B substituting for Si at the (111) twin boundary in MnP-type NiSi, 2.63 solute atoms per nm²
functional: r²SCAN + Landauer transport
remark: this method missed its lab check on pure metals' clean boundaries; may not be converged
ΔγGB (specific resistance change from the clean GB): 0.010 fΩ m²
resistance–area product (RA): 1.56 fΩ m²
⟨R⟩, average electron reflection probability: 48.8 %
G/A (Landauer): 0.3131 ×10¹⁵ S/m²

transition state for anionic OH⁻ cleavage of the Zn-Te bond in the ZnTe model cluster Zn(OH)(H2O)2-TeH, in aqueous solution, 3 further explicit waters, etchant at 1 mol/L, hydrolysis; at this point: Zn-O forms and Zn-Te breaks
functional: B3LYP-D4/C-PCM
distance between the central Zn and the leaving Te: 3.492 angstrom
imaginary frequency magnitude: 39 cm⁻¹
zinc–oxygen separation along the forming bond: 2.173 angstrom
bond angle between the attacking and departing groups: 163 °

InGaZnO4 (space group P2/m), nearest-neighbor Li_Zn–Hf_In pair, Ga and Zn ordered in rows, charge +1, spin 1/2, on the In site with 6 O at a mean 2.19 Å, about C1 symmetry, nucleus: Ga with 5 O at 1.86 to 2.11 Å, 1.97 Å from the atom with the most spin, the lower in isotropic coupling's size of 2 such
functional: HSE06
remark: the isotropic part lacks core polarization
principal value of A(⁶⁹Ga) closest to zero: -63.2 MHz
intermediate-magnitude principal value of the ⁶⁹Ga hyperfine tensor: -64.9 MHz
largest-magnitude principal value of the ⁶⁹Ga hyperfine tensor: -67.1 MHz

Al2SbAs (space group P-4m2), Cr_i, atomically ordered alloy
functional: r²SCAN+rVV10 with HSE06 band edges
remark: a lower state may be missing; spin-orbit coupling matters here, and is left out; less sure for a partly filled d or f shell
(+2/+1) defect level above the top of the valence band: 0.35 eV
(+2/+1) defect level below the bottom of the conduction band: 0.98 eV

Ge (Fd-3m) doped with 0.781 at.% substitutional Ti (3.4×10²⁰ cm⁻³), non-SOC calculation, ordered array of neutral impurities, host at its undoped r2SCAN lattice constants, conduction band edge defined at L
functional: LAK on r²SCAN geometries
remark: not checked against measurements
shift of the lowest split CBM level upon doping: 0.015 eV
unfolded spectral weight of the lowest component of the split conduction band minimum: 83 %
E(2nd-lowest split CBM level, doped) − E_CBM(undoped): 0.138 eV
CB-edge spectral weight in the 2nd-lowest split level: 11 %

TaC (space group Fm-3m), freestanding 0.89-nm-thick (100)-oriented thin film, 4-atomic-layer film with current flowing along [001] at 300 K
functional: PBEsol on rescaled r²SCAN geometries
remark: not checked against measurements
conductance per unit width in the ballistic limit: 10.5 G₀/nm
ballistic conductance per unit area: 0.916 ×10¹⁵ S/m²
ballistic conductance per unit area normalised by its bulk value: 0.963
CRTA conductivity divided by the bulk value at identical τ: 0.817

O vacancy close to the GaN(1-100)/SiO2 interface, d = 5.4 Å from interface 1 into a-SiO2, local coordination 2 × Si
functional: TASK
remark: one site in one model; shallow levels aren't counted
stable charge state q at EF = EV (GaN): 2 e
stable charge state for the Fermi level at the GaN conduction band minimum: 0.00 e

magnesium-doped Hf0.5Zr0.5O2 in the polar Pca2_1 phase, Mg on 3.12% of cation sites with compensating V_O on 1.56% of O sites, lattice-matched to the polar phase's (001) plane under +1% biaxial strain, own minimum-energy orientation, cation disorder from a single Zr16Hf15MgO63 SQS
functional: HSE06 on r²SCAN+rVV10 geometries
remark: not checked against measurements
highest occupied electronic level measured from that of the polar Pca2_1 film, with energies lined up at the anions: -0.01 eV
anion-aligned conduction band edge, with the polar Pca21 film's conduction band edge as zero: 0.03 eV

gas-phase oxidative addition of HCl to Mo(CH2CHCHCH2)2 to form MoH(CH2CHCHCH2)2Cl
functional: ωB97X-D3(BJ)
remark: a species has a lower, rearranged form
Mo Hirshfeld charge (product): 0.53 e

amorphous phase of In-Ga-Zn-O with 3:2:1 cation stoichiometry, O atom (bonded to 2 In and 2 Ga; 3.28 Å from the defect) at interstitial H (charge -1; as a hydroxyl; nearest metals Ga at 2.5 Å, Ga at 2.6 Å, Ga at 2.6 Å, In at 2.8 Å and In at 2.8 Å)
functional: r2SCAN
remark: such values missed their lab check; a learned potential made the glass; it may ionize in a larger cell; metals trap two of the electrons, and in HSE06 such forms are almost never as stable as charge +1; includes a lasting rearrangement of the glass
NQCC C_Q for ¹⁷O: 2.89 MHz
quadrupole asymmetry parameter η: 0.38

an O vacancy in amorphous In-Y oxide (In:Y = 5:1), mean over sites
functional: DD-PBE0
remark: a learned potential made the glass; leaves out levels buried in the valence band, so may be too shallow; some of its traps are shallow in r2SCAN, and may ionise in a larger cell
occupied Kohn–Sham defect level relative to the CBM, q = 0: -1.58 eV

amorphous Al2SiO5, reaction Al-O + NH3 → Al-NH2 + H-O of one molecule with one Al-O bond, at the bond with the lowest transition state found
functional: rev-vdW-DF2 on r²SCAN+rVV10 geometries
remark: barely checked against measurements; a learned potential made the glass; probably about 0.2 eV too low, to judge by coupled cluster on molecules; the search is unsure in glasses with a metal; the attacked bond doesn't fully break; includes the molecule's move from another atom, where it may react more easily
barrier height from the molecule's lowest-energy configuration adjacent to the bond: 1.40 eV

Si dangling-bond site (neighbours: two O, one Ge) near the SiO2-on-Ge(001) interface, 1.1 Å into the amorphous SiO2 from interface 2, total charge 0, reaction: Si• + HCl → Si-Cl + H
functional: r²SCAN+rVV10 + transition-state theory with a kT/h prefactor
remark: one path at one site in one model; the products have a lower arrangement; not checked against measurements
decadic logarithm of the ZPVE-corrected rate constant of the reverse reaction in s⁻¹ at 125 °C: 9.6
decadic logarithm of the ZPVE-corrected rate constant of the reverse reaction in s⁻¹ at 400 °C: 11.2

Zn4SeS3 (space group P-43m), P_i, atomically ordered alloy
functional: DD-RSH-CAM
P–S nearest-neighbour bond length for charge +3: 2.11 angstrom
P–S nearest-neighbour bond length for charge +1: 2.13 angstrom
P–S nearest-neighbour bond length for charge 0: 2.02 angstrom
P–S nearest-neighbour bond length for charge -1: 2.09 angstrom

reaction Ir(MeCp)(cod)* → Ir(cod)* + (MeCp)* on Ir(111) precovered with 5.0 O per nm², 1.61 nm² cell, cod: 1,5-cyclooctadiene
functional: rev-vdW-DF2
remark: this method missed its lab check on clean surfaces' barriers; the barrier may be too high, as the path starts above the reactants' lowest state; the saddle is mainly another motion than the bond's breaking
ETS − EIS, with the adsorbed reactant as initial state: 1.15 eV

B1 MgO, Tc_Mg, charge +1, spin 1, about D4h symmetry, nucleus: Mg with 6 O at 2.07 to 2.14 Å, 3.02 Å from the atom with the most spin, mean of 8 alike
functional: r²SCAN on HSE06 geometries
²⁵Mg quadrupolar coupling constant CQ: -1.44 MHz
site spin magnetisation (Voronoi-cell integration): 0.002 electrons